First-principles data

Cl2Mg3O6Te2 [No. 12] / r2SCAN+rVV10 / field gradient Vzz (Te): -46.4 ×10²¹ V/m² / field gradient's asymmetry (Te): 0.16 / field gradient Vzz (Cl): -1.85 ×10²¹ V/m² / field gradient's asymmetry (Cl): 0.51 / quadrupole coupling size (Cl): 3.66 MHz / highest NQR line (Cl): 1.91 MHz
CaZn2AlSi [I-4m2] / DFT (r2SCAN) / states at the Fermi level: 0.17 per eV per atom
Sc4AgGa2Al [R-3m] / DFT (r2SCAN) / electrons per atom (filled shells, Sc 3d): 1.9 / band centre from the Fermi level (filled shells, Sc 3d): -1.87 eV / electrons per atom (filled shells, Ag 4d): 9.7 / band centre from the Fermi level (filled shells, Ag 4d): -5.43 eV / electrons per atom (filled shells, Ga 4s): 1.3 / band centre from the Fermi level (filled shells, Ga 4s): -6.70 eV
C10H20O3S2 [No. 2] / r2SCAN+rVV10 / mean electron mass: 5.70 electron masses